zinc-blende InP (F-43m), C on P's site next to Si on In's site, charge 0, C3v symmetry by HSE06 at r2SCAN's lattice (remark: further local modes may be missing) -> length of the Si–C bond at the defect center in a supercell of 64 lattice sites with single-k-point sampling 1.898 Å